Computed values

Within r2SCAN+rVV10, wurtzite Al₀.₇₅Sc₀.₂₅N with 8.33% Ti on the cation sublattice and 8.33% C on the anion sublattice (σ = 0, single SQS configuration, Al₃₂Sc₁₂Ti₄C₄N₄₄) is found to have a volume per cation site of 22.85 Å³, a c/a ratio of 1.521 and a mean internal parameter u of 0.3974.

Within r2SCAN+rVV10//rev-vdW-DF2, O/C54-TiSi₂(111) adlayer system with atomic O on the Si termination (A = 1.36 nm²) (remark: not checked against measurements; the surface itself rearranges; at best metastable in rev-vdW-DF2; may be far too high, as forms that rebuild the surface were set aside) is found to have a mean formation energy per adsorbate (18.4 per nm², against O2(g)) of -3.75 eV.

An O atom (neighbours Ga at 1.84 Å (which has 4 O), In at 2.12 Å (5 O), In at 2.16 Å (5 O); 3.27 Å from the defect) at an O vacancy holding one H (charge -1; as H on metal; the missing O was bonded to 3 In and 1 Ga; nearest metals Ga at 1.5 Å, Zn at 1.9 Å, Ga at 2.2 Å, Zn at 3.2 Å and Ga at 3.3 Å) in InGaZnO₄ in the amorphous state was studied in HSE06 on r2SCAN geometries (remark: such values missed their lab check; a learned potential made the glass; metals trap two of the electrons, and in HSE06 such forms are almost never as stable as charge +1), where its quadrupole coupling C_Q of ¹⁷O equals 5.38 MHz and its field-gradient asymmetry η equals 0.31.

the P21/c phase of HfO₂ (εxx = εyy = 0% referred to the polar phase's (101) plane, this phase's own lowest-energy orientation) was studied in r2SCAN+rVV10 (remark: the monoclinic phase is strongly distorted), where its mean Born effective charge of Hf equals 5.28 e and its mean Born effective charge of O equals -2.64 e.

Ru at an interstitial site (Ruᵢ) in zinc-blende aluminum antimonide was studied in HSE06 hybrid DFT (remark: a lower state may be missing; a charge may not be stable; this method missed its lab check), where its lowest stable charge equals -2 e.

Within B2GP-PLYP-D3(BJ)//ωB97X-D3(BJ), the electron-induced heterolytic cleavage ZrCl₂(NH₂)₂ → ZrCl(NH₂)₂⁺ + Cl⁻ in the gas phase (remark: not checked against measurements) is found to have a thermochemical threshold energy at 0 K of 8.04 eV.

Within r2SCAN+rVV10, a single Mo adatom at a close-packed step on Mo(110) with Bi in every other edge site (remark: this method missed its lab check on barriers; the adatom is metastable, as it's lower once it enters or rearranges the surface; the slab's magnetism may be an artefact; the added element's arrangement is assumed) is found to have a hopping barrier on the upper terrace of 0.574 eV, a hopping barrier along the step's foot of 0.762 eV, a barrier for descending the step by a hop, from its upper edge of 2.061 eV, a Ehrlich-Schwoebel barrier by a hop (descent saddle less terrace saddle) of 2.529 eV, a barrier for descending the step by exchange, from its upper edge of 0.416 eV and a Ehrlich-Schwoebel barrier by exchange (descent saddle less terrace saddle) of 0.885 eV.

Within CCSD(T)//ωB97X-D3(BJ), the electron-induced heterolytic cleavage GaHF₂ → GaHF⁺ + F⁻ in the gas phase (remark: not checked against measurements) is found to have a thermochemical threshold energy at 0 K of 10.13 eV.

Within r2SCAN+rVV10, t-ZrO₂ (space group P42/nmc) co-doped with 6.25% Y and 6.25% Gd on cation sites plus 3.12% compensating V_O per O site (σ = 0, single SQS configuration, Zr₂₈Y₂Gd₂O₆₂) is found to have an effective coordination number of Y of 7.6, a mean bond length of Y of 2.312 Å, an effective coordination number of Zr of 6.7, a mean bond length of Zr of 2.154 Å, an effective coordination number of Gd of 7.9 and a mean bond length of Gd of 2.377 Å.

The etch step (*O)3Si(OH) + HF(g) → (*O)3SiF + H2O(g) (HF replacing OH, with a neighbouring group of the surface as the proton's relay) on amorphous SiO₂ surface with 4.1 OH nm⁻² (Si site with initial Si–O bond lengths of 1.60, 1.63, 1.64 and 1.64 Å, cell area 1.45 nm²) was studied in r2SCAN+rVV10 (remark: this method missed its lab check on barriers; one patch of a glass that a learned potential made; one site of one small amorphous model; the surface is metastable, as it has a lower form), where its activation barrier (from the adsorbed state) equals 1.46 eV, its transition-state energy (relative to the separated reactants) equals 0.81 eV and its reverse barrier (from the adsorbed products) equals 1.45 eV.

Within r2SCAN meta-GGA, an extra Mo atom in amorphous SiOₓ with x = 1.5 (charge +1, mean over cells) (remark: the glass is a bond-switching model) is found to have a net spin moment (at the start of migration) of 3 μB, a distance from Mo to its nearest atom (at the start of migration) of 2.20 Å and a strain energy of the glass (at the start of migration) of 1.81 eV.

*SiHF₂ → *SiF₂ + *H on the Co/Si-terminated CoSi₂(110) facet was studied in rev-vdW-DF2, where its Si-H distance in the transition state (breaking bond) equals 2.25 Å, its magnitude of the transition state's imaginary frequency (rigid slab) equals 417 cm-1, its net Bader charge on the adsorbate in the transition state equals -0.05 e and its zero-point correction to the forward barrier equals -0.06 eV.

A Zn atom (bonded to 4 O; 3.64 Å from the defect) at an O vacancy holding one H (charge +1; as H on metal; the missing O was bonded to 3 In and 1 Zn; nearest metals Zn at 1.9 Å, In at 2.2 Å, In at 2.3 Å, In at 2.7 Å and Zn at 3.6 Å) in amorphous In-Ga-Zn oxide (In:Ga:Zn = 1:1:2) was studied in LAK on r2SCAN geometries (remark: such values missed their lab check; a learned potential made the glass; includes a lasting rearrangement of the glass), where its quadrupole coupling C_Q of ⁶⁷Zn equals 39.4 MHz.

CaF2-type PtGa₂ (monocrystalline, zero surface specularity, mean over crystallographic orientations) was studied in PBEsol + a Boltzmann size-effect model (remark: not checked against measurements; its bulk resistivity comes from a calculation that missed its lab check), where its square-wire resistivity at 295 K (5 nm wide) equals 26.5 μΩ cm, its square-wire resistivity at 295 K (10 nm wide) equals 18.5 μΩ cm, its square-wire resistivity at 295 K (20 nm wide) equals 14.6 μΩ cm and its square-wire resistivity at 295 K (50 nm wide) equals 12.3 μΩ cm.

An O atom (bonded to 1 In, 1 Ga and 1 Zn; 3.28 Å from the defect) at an O vacancy (charge 0; the missing O was bonded to 1 In, 1 Ga and 1 Zn; nearest metals Ga at 1.6 Å, Zn at 1.6 Å, In at 2.0 Å, In at 3.5 Å and Ga at 3.6 Å) in amorphous indium gallium zinc oxide with an atomic ratio of In:Ga:Zn = 2:1:2 was studied in r2SCAN meta-GGA (remark: such values missed their lab check; a learned potential made the glass; the sign means little, as η is near 1), where its quadrupole coupling C_Q of ¹⁷O equals 3.81 MHz and its field-gradient asymmetry η equals 0.91.

The H-Cl pair (Hᵢ–Cl_O) in α-alumina (charge state 0, C1 symmetry) was studied in RPBE at r2SCAN's lattice, where its bond length H-Al (the shortest at the defect, 80-site cell, one k-point) equals 1.563 Å.

Within RPBE//rev-vdW-DF2, the H₂O + F → HF + OH reaction with all species adsorbed on Cu(111) (remark: not checked against measurements) is found to have a reaction energy (each species adsorbed separately) of 0.20 eV.

single-atom H adsorbate on the mixed N+Ti termination of TiN(100) was studied in rev-vdW-DF2 (remark: this method missed its lab check), where its formation energy (against H2(g)) equals 0.25 eV.

an O vacancy with added NH near the interface of amorphous Al2O3 on bixbyite In2O3(001) (0.1 Å into the amorphous Al2O3 from interface 1) was studied in r2SCAN meta-GGA (remark: one site in one model; a nearby site is lower; a lower state of another sort isn't counted; a lower structure may be missing; not checked against measurements), where its passivation reaction energy (negative if exothermic) exchanging atoms with N2 molecules and H2 molecules (Fermi level at mid-gap of bixbyite In2O3) equals 1.46 eV and its passivation reaction energy (negative if exothermic) from NH3, releasing H2 (Fermi level at mid-gap of bixbyite In2O3) equals 2.45 eV.

Ir (Fm-3m) (in tension along [211], other stresses relaxed) was studied in r2SCAN meta-GGA, where its transverse strain (perpendicular to the load and to [01-1], at 1% tensile strain) equals -0.2 %, its transverse strain (perpendicular to the load and to [01-1], at 2.5% tensile strain) equals -0.5 % and its transverse strain (perpendicular to the load and to [01-1], at 5% tensile strain) equals -1.0 %.

non-polar orthorhombic (Pbcn) HfO2 with Al on 6.25% of the cation sites, compensating vacancies on 1.56% of the O sites and uncompensated vacancies on 1.56% of the O sites (σ = 0, single SQS configuration, Hf₃₀Al₂O₆₂) was studied in r2SCAN meta-GGA (remark: not checked against measurements), where its shortest edge of the pseudocubic cell equals 4.888 Å, its middle edge of the pseudocubic cell equals 5.186 Å and its longest edge of the pseudocubic cell equals 5.683 Å.

Within r2SCAN+rVV10, the reaction MoO2Cl2 → MoOCl2* + O* (dissociative adsorption) on bare Al(111) surface (surface supercell of 1.10 nm²) (remark: a structure isn't fully relaxed; other bonds change too; the saddle covers only a later part of the step) is found to have a zero-point correction to the activation barrier (from the start of the path) of -0.02 eV.

a Ge vacancy near the interface of pseudomorphic Si0.75Ge0.25 on Si(001) (3.4 Å into the Si0.75Ge0.25 from interface 1, at a site bonded to 2 Ge + 2 Si) was studied in HSE06 hybrid DFT (remark: one site in one model; this method missed its lab check), where its isotropic Ge-73 hyperfine coupling of the atom with the most spin (charge state -1) equals -151.1 MHz.

Within RPBE-D3//r2SCAN+rVV10, GaMe3 adsorbed on Ge(100)-(2×1), with one Cl on each dimer atom (undissociated, 0.78 molecules/nm²) (remark: not checked against measurements; at best metastable, as a reacted form is lower in r2SCAN+rVV10) is found to have an adsorption energy (negative if bound) of -0.30 eV.

An O atom (neighbours In at 2.12 Å (which has 5 O), In at 2.13 Å (3 O), Zn at 2.19 Å (5 O), In at 2.23 Å (6 O); 2.92 Å from the defect) at an O vacancy holding one H (charge 0; as H on metal; the missing O was bonded to 3 In; nearest metals In at 1.7 Å, Zn at 2.4 Å, In at 2.5 Å, Zn at 2.5 Å and Zn at 3.2 Å) in amorphous In-Zn oxide (In:Zn = 2:1) was studied in HSE06 on r2SCAN geometries (remark: not checked against measurements; a learned potential made the glass; the structure isn't a minimum in HSE06; it may ionize in a larger cell; this form is never the stable one in HSE06), where its isotropic ¹⁷O hyperfine coupling equals -23.0 MHz, its principal ¹⁷O hyperfine value (smallest in size) equals -15.9 MHz, its principal ¹⁷O hyperfine value (middle in size) equals -16.0 MHz and its principal ¹⁷O hyperfine value (largest in size) equals -37.1 MHz.

Within PBE0-D3(BJ)//ωB97X-D3(BJ), the vapor-phase elimination of atomic I from FeI₃ to give FeI₂ (remark: not checked against measurements) is found to have a bond dissociation energy at 0 K of 1.36 eV.

the process NiPr(g) + e⁻ → (CH₃)₂CN(g) + H⁺(g) + 2e⁻ (parent molecule: isopropylnitrene) was studied in CCSD(T)//ωB97X-D3(BJ) (remark: not checked against measurements), where its thermochemical threshold energy at 0 K equals 14.75 eV.

GaN (wurtzite), Yb content 8.33% of cation sites (cell relaxed to zero stress, single Ga₄₄Yb₄N₄₈ SQS, lowest-energy polarization inversion path found with no imposed uniformity, 48 f.u.) was studied in DFT (PBEsol) (remark: not checked against measurements), where its switching barrier equals 97.4 meV per formula unit.

Within DFT-LDA, Be-doped rock-salt MgO (2 Be replacing Mg in 16 formula units) (-1% equibiaxial strain in the (001) film plane, single quasirandom cell in space group P1, a ≤ b in the pseudocubic frame) (remark: not checked against measurements; includes local shifts around the defects) is found to have a mean polar displacement of Mg along a of 0.022 Å, a mean polar displacement of Mg along b of 0.007 Å, a mean polar displacement of Mg along c of 0.028 Å and an ionic polarization from formal charges of 18.3 μC/cm².

Zinc replacing cadmium at the intrinsic stacking fault on the (111) plane in cadmium telluride (F-43m) (q = 0) was studied in r2SCAN meta-GGA, where its Bader charge of Zn (on the site nearest the fault plane) equals 0.64 e, its distance from Zn to its nearest atom (on the site nearest the fault plane) equals 2.684 Å, its Bader charge of Zn (far from the fault) equals 0.63 e, its distance from Zn to its nearest atom (far from the fault) equals 2.682 Å and its relaxation volume (far from the fault) equals -14.7 Å³.

Within HSE06-D3(BJ)//r2SCAN+rVV10, the etch step (*Ge)(*GeH)(*Si)SiF + HF(g) + H2O(g) → (*Ge)(*GeH)SiF2 + *SiH + H2O(g) (HF breaking the Si-Si back bond, with H2O as the proton's relay) on dimerized Si₀.₅Ge₀.₅(100)-(2×1) with all dimer atoms singly capped by hydrogen (target Si bound before the step to F at 1.61 Å, another Si at 2.36 Å and two Ge neighbours at 2.40 and 2.46 Å, 2.36 Å bond severed, in-plane cell area 1.22 nm²) (remark: r2SCAN+rVV10 missed its lab check on barriers; one random arrangement of the alloy) is found to have an activation barrier (from the adsorbed state) of 1.29 eV, a transition-state energy (relative to the separated reactants) of 0.45 eV and a reverse barrier (from the adsorbed products) of 1.51 eV.

Ru₂Al₃ (I4/mmm) (DFT-r2SCAN optimised crystal structure) was studied in LAK, where its ballistic conductance per area (across the (001) plane) equals 0.285 ×10¹⁵ S/m², its ballistic conductance per area (across the (100) plane) equals 0.486 ×10¹⁵ S/m², its ballistic conductance per area (across the (110) plane) equals 0.511 ×10¹⁵ S/m², its ballistic conductance per area (across the (101) plane) equals 0.479 ×10¹⁵ S/m² and its ballistic conductance per area (across the (111) plane) equals 0.508 ×10¹⁵ S/m².